With DFT (PBEsol), we obtain for Fe2Co5Ni (space group #139) (-3% axial strain along [001] at fixed cross-section) a density of states within about 0.2 eV of the Fermi level of 1.073 states/eV per atom, a spin polarisation near the Fermi level of -44.02 %, a largest spin moment on one atom of 2.456 μB, a magnetocrystalline anisotropy (positive for an easy axis) of -0.015 meV/atom, a magnetocrystalline anisotropy per volume (positive for an easy axis) of -0.236 MJ/m³ and an orbital moment of the most magnetic element of 0.044 μB.

With r2SCAN+SOC, we obtain for Ag4Au5Zn (space group P2/m) (+1% uniaxial strain along [100], other dimensions held) a density of states within about 0.2 eV of the Fermi level of 0.270 states/eV per atom.

With DFT (PBEsol), we obtain for Nb2Cu5Al (space group #47) (in the Nb2Ru5Al lattice) a density of states within about 0.2 eV of the Fermi level of 1.271 states/eV per atom.

With PBEsol+SOC, we obtain for Cr2Fe (space group #164) a density of states within about 0.2 eV of the Fermi level of 1.081 states/eV per atom, a largest spin moment on one atom of 1.728 μB, a largest orbital moment on one atom, in size of 0.037 μB and an energy relative to the Fmmm structure of 52.43 meV/atom.

With r2SCAN+SOC, we obtain for Ti5MoRh4 (space group #123) a density of states within about 0.2 eV of the Fermi level of 0.832 states/eV per atom.

With r2SCAN+D3(BJ), we obtain for ZrSnSe4 (space group #10) a density of states within about 0.2 eV of the Fermi level of 0.165 states/eV per atom.

Calculations on Ti5In (space group #65) (under uniaxial strain of +0.75% in the [010] direction) with AM05 yield a density of states within about 0.2 eV of the Fermi level of 1.379 states/eV per atom.

With OFR2, we obtain for TiTaPt2AlCu3 (space group #25) a density of states within about 0.2 eV of the Fermi level of 0.613 states/eV per atom.

Calculations on MgSc2N (space group #194) (+3% (0001) biaxial strain) with HSE06 hybrid DFT yield a density of states within about 0.2 eV of the Fermi level of 0.692 states/eV per atom.

With DFT (PBEsol), we obtain for MnIr3Ga4 (space group #229) (remark: not the ground state) a density of states within about 0.2 eV of the Fermi level of 0.528 states/eV per atom, a spin polarisation near the Fermi level of -64.21 % and a largest spin moment on one atom of 1.260 μB.

Calculations on ScPt6Bi (space group P4/mmm) with AM05 yield a density of states within about 0.2 eV of the Fermi level of 0.465 states/eV per atom.

Calculations on Pu4BiPb3 (space group Pm-3m) with rVV10 (remark: not the ground state) yield a density of states within about 0.2 eV of the Fermi level of 3.905 states/eV per atom, a spin polarisation near the Fermi level of 67.47 %, an elastic constant C11 of 117.4 GPa, an elastic constant C12 of 5.89 GPa, an elastic constant C44 of -5.07 GPa and a largest spin moment on one atom of 5.110 μB.

Calculations on Fe6CGe2 (space group #189) with PBEsol+SOC yield a density of states within about 0.2 eV of the Fermi level of 0.789 states/eV per atom, a largest spin moment on one atom of 2.167 μB and a largest orbital moment on one atom, in size of 0.059 μB.

With r2SCAN+SOC, we obtain for BaRh3Zn2 (space group #191) (-2.4% (0001) biaxial strain) (remark: doubtful: the average over energy may be far from the value at the Fermi level itself, and can even change the other way) a density of states within about 0.2 eV of the Fermi level of 0.941 states/eV per atom.

Calculations on Hf2ZrN2 (space group #160) (under 2.5 GPa pressure) with DFT (PBEsol) yield a density of states within about 0.2 eV of the Fermi level of 0.438 states/eV per atom.

With HSE06 hybrid DFT, we obtain for TiNiCu2 (space group #11) (-1% (001) biaxial strain) a density of states within about 0.2 eV of the Fermi level of 0.320 states/eV per atom, an energy relative to the unstrained cell of 2.152 meV/atom and a mean in-plane stress, positive in tension of -2.625 GPa.